formula, case, theory, remark, net reaction energy per atom removed [eV]
amorphous HfF4, "reaction Hf* + 4 F* + 4 C2H6(g) → Hf vacancy + Hf(C2H5)4(g) + 4 HF(g) at a top Hf atom (originally bonded to 6 F), lateral cell area of 1.39 nm²", r2SCAN+rVV10, this method missed its lab check on which materials etch; one site of one small amorphous model, 13.15